Compound  Symmetry  Case  Method  εzz (z normal to the (0001) plane) [%]
In2Ga2S3Se  P3m1  +0.5% biaxial strain in the (0001) plane  PBE+D3(BJ)  -0.294
ordered EuGa0.5Al1.5  R-3m  -2.25% biaxial strain in the (0001) plane  PBEsol  1.231
BaAlGe  P-6m2  +2.25% biaxial strain in the (0001) plane  PBE  -1.292
Ni4AgCuSn2  R-3m  +0.8% biaxial strain in the (0001) plane  PBE  -0.591